First-principles data

1. PtPdGeSi [P4mm]: DFT (PBE) (remark: doubtful) density of states within about 0.2 eV of the Fermi level 0.174 states/eV per atom
2. Ba₂HfRuO₆ [Fm3̄m]: DFT (r2SCAN) density of states within about 0.2 eV of the Fermi level 0.289 states/eV per atom, spin polarisation near the Fermi level -100 %, largest spin moment on one atom 1.430 μB
3. TaPtS₄ [P2/m]: PBE+D3(BJ) density of states within about 0.2 eV of the Fermi level 0.579 states/eV per atom
4. FeTaS4 [P-6m2], -3% biaxial strain in the (0001) plane: PBE+D3(BJ) density of states within about 0.2 eV of the Fermi level 0.610 states/eV per atom, spin polarisation near the Fermi level -12.93 %, largest spin moment on one atom 1.448 μB, energy relative to the unstrained cell 22.83 meV/atom, mean in-plane stress, positive in tension -7.368 GPa
5. RbC₈ [P6/mmm]: r²SCAN+D4 density of states within about 0.2 eV of the Fermi level 0.228 states/eV per atom
6. MnCoPb [F-43m], on the lattice of MnCoSb: DFT (PBEsol) density of states within about 0.2 eV of the Fermi level 0.844 states/eV per atom, mean Fermi velocity 2.952 10⁵ m/s, spin polarisation near the Fermi level -57.44 %, largest spin moment on one atom 3.197 μB
7. ordered In₀.₅Ga₀.₅AlSe₃ [P3̄m1], -1.5% biaxial strain in the (10-10) plane: vdW-DF-cx density of states within about 0.2 eV of the Fermi level 0.346 states/eV per atom
8. YCo₄Ni [P6̄m2]: DFT (PBE) density of states within about 0.2 eV of the Fermi level 1.406 states/eV per atom, spin polarisation near the Fermi level -75.60 %, largest spin moment on one atom 1.515 μB
9. B2 RhFe: DFT (PBE) density of states within about 0.2 eV of the Fermi level 1.004 states/eV per atom, mean Fermi velocity 3.038 10⁵ m/s, spin polarisation near the Fermi level -74.38 %, largest spin moment on one atom 3.176 μB; vs measured: ordered moment = 3.3 μB (CsCl type, for Fe, antiferromagnetic state, low temperature, near-equiatomic)
10. BaCrSTe [Pmm2]: DFT (PBEsol) density of states within about 0.2 eV of the Fermi level 0.301 states/eV per atom, spin polarisation near the Fermi level 99.48 %, largest spin moment on one atom 3.306 μB
11. CaPb₂ [P6₃/mmc]: DFT-LDA density of states within about 0.2 eV of the Fermi level 0.432 states/eV per atom
12. IrPtSi₂ [Pmc2₁], on the lattice of IrNiSi2: DFT-LDA density of states within about 0.2 eV of the Fermi level 0.198 states/eV per atom
13. AgIn [Pm], -0.8% biaxial strain in the (001) plane: DFT (r2SCAN) density of states within about 0.2 eV of the Fermi level 0.282 states/eV per atom, energy relative to the unstrained cell 0.852 meV/atom, mean in-plane stress, positive in tension -0.750 GPa
14. Rh₆PbGe [P6̄m2], +1.2% biaxial strain in the (0001) plane: DFT (PBE) density of states within about 0.2 eV of the Fermi level 0.878 states/eV per atom, energy relative to the unstrained cell 4.150 meV/atom, mean in-plane stress, positive in tension 3.452 GPa
15. Al₄C₂Sn [R3m]: PBE+D3(BJ) density of states within about 0.2 eV of the Fermi level 0.221 states/eV per atom
16. NiSn4 [Ccce]: DFT (r2SCAN) (remark: doubtful) density of states within about 0.2 eV of the Fermi level 0.359 states/eV per atom
17. YSc2N3 [P-3m1], -4.5% biaxial strain in the (0001) plane: DFT (r2SCAN) density of states within about 0.2 eV of the Fermi level 0.015 states/eV per atom
18. MoVC [P3m1]: vdW-DF-C09 density of states within about 0.2 eV of the Fermi level 0.483 states/eV per atom, mean Fermi velocity 4.692 10⁵ m/s
19. α-NiS [P6₃/mmc], +1.2% biaxial strain in the (11-20) plane: DFT (PBEsol) density of states within about 0.2 eV of the Fermi level 0.617 states/eV per atom, energy relative to the unstrained cell 1.581 meV/atom, mean in-plane stress, positive in tension 1.805 GPa
20. PtHg₂ [P4/mmm], +3% uniaxial strain along [110]: DFT (PBEsol) density of states within about 0.2 eV of the Fermi level 0.331 states/eV per atom, energy relative to the unstrained cell 1.783 meV/atom, uniaxial stress, positive in tension 0.893 GPa
21. WSe₂, 2D slab, on the lattice of TiSe2: r²SCAN+rVV10 density of states within about 0.2 eV of the Fermi level 0.365 states/eV per atom
22. Hf2CSi [Pmmn], at 3 GPa: DFT (PBEsol) density of states within about 0.2 eV of the Fermi level 0.269 states/eV per atom
23. D022 Mn3Ga [I4/mmm]: DFT-LDA density of states within about 0.2 eV of the Fermi level 1.049 states/eV per atom, mean Fermi velocity 2.466 10⁵ m/s, spin polarisation near the Fermi level -40.31 %, largest spin moment on one atom 2.221 μB; vs measured: ordered moment = 3.29 μB (D0_22, for Mn, 2b site, total magnitude, tilted 21 deg from c-axis, neutron diffraction)
24. CoPd₃Ni₂Si₃ [I4̄m2]: AM05 density of states within about 0.2 eV of the Fermi level 0.670 states/eV per atom